{"formula": "ordered In₀.₁₂₅Al₀.₈₇₅N", "sg": "No. 8", "case": "Au-on-Al substitution (Au_Al), alloy with ordered site occupancy, 4b crystallographic site with 4 adjacent nitrogen atoms, 1.90 Å away on average", "xc": "DFT-HSE06", "distance from the Au atom to its nearest neighbour, N (charge -2) [Å]": 2.21, "displacement of the Au atom from the lattice site (charge -2) [Å]": 0.26}
{"formula": "Si2ON2", "sg": "Cmc21", "case": "interstitial Au", "xc": "DFT-r2SCAN", "distance from the Au atom to its nearest neighbour, N (charge +2) [Å]": 2.28, "distance from the Au atom to its nearest neighbour, O (charge 0) [Å]": 2.55, "distance from the Au atom to its nearest neighbour, Si (charge -1) [Å]": 2.41}
{"formula": "h-BN", "sg": "No. 194", "case": "interstitial Au (Auᵢ)", "xc": "DFT-HSE06", "distance from the Au atom to its nearest neighbour, N (charge +1) [Å]": 2.10, "distance from the Au atom to its nearest neighbour, B (charge 0) [Å]": 2.12, "distance from the Au atom to its nearest neighbour, B (charge -1) [Å]": 2.03}